Computed values

| formula | symmetry | system | functional | remark | result |
|---|---|---|---|---|---|
| diamond cubic Si | Fd-3m | Bi on Si's site next to interstitial N, charge +1, spin 1/2, about Cs symmetry, nucleus: Bi with 4 Si at 2.64 to 2.77 Å, part of the defect, 3.38 Å from the atom with the most spin | DD-PBE0 on HSE06 geometries | sensitive to the k-mesh | spin-up minus spin-down electron count in the atom's Voronoi cell 0.062 electrons |
| monoclinic HfO2 | P21/c | La on Hf's site next to W on Hf's site, charge 0, spin 1/2, about C1 symmetry, nucleus: Hf with 7 O at 2.04 to 2.22 Å, 3.38 Å from the atom with the most spin | HSE06 | - | spin-up minus spin-down electron count in the atom's Voronoi cell 0.006 electrons; integrated s spin density inside the atomic PAW sphere 0.001 electrons; d-orbital spin population in the atom's PAW sphere 0.005 electrons |
| 3C-carborundum | - | molybdenum substitutional on silicon, 3C polytype, charge +1, spin 1/2, about D2d symmetry, nucleus: Si with 4 C at 1.87 to 1.90 Å, 3.13 Å from the atom with the most spin, mean of 8 alike | PBEsol on HSE06 geometries | - | spin-up minus spin-down electron count in the atom's Voronoi cell 0.017 electrons |
| hafnium zirconate | #7 | gallium substitutional on hafnium complexed with an aluminum substitutional on hafnium, polar orthorhombic phase, Hf and Zr in alternate (001) planes, charge -1, spin 1/2, about C1 symmetry, nucleus: Zr with 7 O at 2.02 to 2.31 Å, 2.22 Å from the atom with the most spin | DD-PBE0 on HSE06 geometries | this charge is never the stable one | spin-up minus spin-down electron count in the atom's Voronoi cell -0.007 electrons |